Formula & Space group & Theory & Remark & Result \\
\hline
FeCo2Zn & #225 & PBEsol & - & bulk elastic modulus 207 GPa \\
CaTiSe2 & #12 & r²SCAN & the magnetic order is undecided & largest atomic magnetic moment 1.47 μB; μ_0M 0.02 T; absolute spin polarisation at the Fermi level 5 %; energy of the lowest non-ferromagnetic order relative to the ferromagnetic state -47 meV per magnetic atom \\
Mn2CrOsO6 & #146 & r2SCAN+U & - & formation energy per atom -1.8 eV atom⁻¹ \\
BaMnRuH6 & #9 & r²SCAN & - & largest atomic magnetic moment 3.70 μB; μ_0M 0.00 T; energy of the lowest non-ferromagnetic order relative to the ferromagnetic state -33 meV per magnetic atom \\
CrTiF8 & #2 & PET-OMat, harmonic, on a structure that the potential relaxed and DFT didn't & - & frequency of the softest zone-centre optic mode with a machine-learning interatomic potential (negative when imaginary) 65 cm⁻¹; highest zone-centre mode wavenumber from an ML force field neglecting LO/TO splitting 778 cm⁻¹; lowest phonon frequency at cell-doubling wavevectors from a machine-learning potential (negative if imaginary) 16 cm⁻¹; most negative phonon frequency (MLIP, 0 if no imaginary modes) 0 cm⁻¹; upper limit of the phonon spectrum predicted by an ML potential 792 cm⁻¹; average phonon frequency from a machine-learning interatomic potential 310 cm⁻¹ \\
ScFe2GeC & #63 & PBEsol & - & volume 12 Å3/atom \\
GdScB4 & #191 & r²SCAN & - & largest atomic magnetic moment 7.10 μB; μ_0M 1.28 T; absolute spin polarisation at the Fermi level 12 %; energy of the lowest non-ferromagnetic order relative to the ferromagnetic state 5.2 meV per magnetic atom \\
Ta3NiH4 & #161 & r²SCAN & - & shear modulus G 70 GPa; E-modulus 189 GPa \\
RuTeS & #29 & r2SCAN+rVV10 & - & formation energy per atom -0.5 eV atom⁻¹ \\
La5Rh3Se2 & #166 & r²SCAN & - & formation energy per atom -1.3 eV atom⁻¹ \\
BaCa2MnPHF4 & R3m & r²SCAN & - & formation energy per atom -2.8 eV atom⁻¹ \\
Cs5Ag5ZnAs4 & #11 & HSE06 & - & computed electronic band gap 2.0 eV \\
ZrTi2C & Cmcm & r²SCAN & - & density ρ 5.31 g cm⁻³; formation energy with respect to competing phases 32 meV atom⁻¹; atomisation energy per atom 6.20 eV atom⁻¹; density of states at the Fermi level 0.46 per eV per atom \\
Mo4CrMnFe2Pt8 & #123 & r²SCAN & - & bulk elastic modulus 232 GPa \\
Nb3C3Sb & #8 & r²SCAN & - & volume 14 Å3/atom \\
Zn2Sc2O5 & Pc & r²SCAN & - & density ρ 4.75 g cm⁻³; formation energy with respect to competing phases 40 meV atom⁻¹; atomisation energy per atom 5.63 eV atom⁻¹ \\